At the HSE level, hexagonal AlSc4C2Sb (P-6m2) shows a calculated band gap of 0.0 eV.

According to GGA-PBEsol, monoclinic CaMgBa2Se4 (P2/m) has a volume of 29 Å³ per atom.